Simulation summary

1. m-hafnium(IV) oxide, O vacancy (V$_{\mathrm{O}}$), charge -2, spin 1, on the O site with 4 Hf at a mean 2.20 Å, about C1 symmetry, nucleus: O with 4 Hf at 2.12 to 2.25 Å, 2.25 Å from the atom with the most spin: HSE06 (remark: the ground state is unsure) p contribution to the site's PAW-sphere spin magnetisation 0.029 electrons